Simulation summary

compound & space group & method & remark & highest zone-center phonon [cm-1] \\
\hline
MgPbZnSnTe4 & P2/m & DFT (PBEsol) & without LO-TO splitting & 196 \\